Simulation summary

Compound & System & Theory & Remark & Gibbs free energy of TS2 (Si–Cl bond cleavage) relative to the separated reactants at 25 °C [kJ mol⁻¹] \\
\hline
aqueous cleavage of the Si-Cl bond of Si(OSiH3)2(OH)-Cl (a cluster model of SiO2 with leftover Cl) by HF & 1 M etchant, 3 more waters treated explicitly, associative channel & LC-ωPBE-D3(BJ)/SMD//B3LYP-D4 & this method missed its lab check; in ωB97M-V/SMD it lies below a neighboring minimum, so is no barrier from that side & 29.1 \\